Q: What does rev-vdW-DF2 give for the band of the bend of CH bonded to two C and O (mixed with the umbrella of CH3 bonded to C; 3 modes per cell) at the reacting site after the step O-SiMe3* + [AlMe2(OiPr)]2 → O-Al2Me3(OiPr)2* + SiMe4 (earlier: SiMe3(NMe2) binds at O-H and loses NMe2 as HNMe2) on α-cristobalite SiO2(101) with 4.9 single silanols per nm² (1.6 nm² cell) (remark: such values missed their lab check in r2SCAN+rVV10; the product may have lower forms)?
A: The intensity-weighted mean harmonic frequency is 1327 cm^-1.